Computed values

Calculations on Ca₃Mn₂Ni₄As₆ (space group No. 139) with r2SCAN yield a formation energy of -0.74 eV/atom.

Calculations on Au₇As₃ (space group No. 36) (no spin) with r2SCAN+rVV10 yield a formation energy of 0.15 eV/atom.

With r2SCAN+rVV10, we obtain for LaNbV2Se5 (space group P4/nbm) a formation energy of -1.03 eV/atom.

With r2SCAN, we obtain for AcFe₂Ge₂ (space group No. 139) a formation energy of -0.37 eV/atom.

With r2SCAN+rVV10, we obtain for Pb2TiO5 (space group Immm) a formation energy of -1.72 eV/atom.

Calculations on MgBeTe2 (space group P2/m) with r2SCAN+rVV10 yield a formation energy of -0.57 eV/atom.

Calculations on Sc₄FePd₃Sb₄ (space group No. 215) with r2SCAN+rVV10 yield a formation energy of -0.97 eV/atom.

With r2SCAN+rVV10, we obtain for FeP₃N₆ (space group No. 1) a formation energy of -0.39 eV/atom.

Calculations on BeAl₂Sn₂N₄ (space group No. 11) with r2SCAN+rVV10 yield a formation energy of -0.91 eV/atom.

Calculations on LaThCo₄B₄ (space group No. 65) with r2SCAN yield a formation energy of -0.45 eV/atom.

With r2SCAN, we obtain for SrCaHf₂O₆ (space group No. 31) a formation energy of -3.64 eV/atom.

Calculations on Hf₃WN₆ (space group No. 33) with r2SCAN yield a formation energy of -1.38 eV/atom.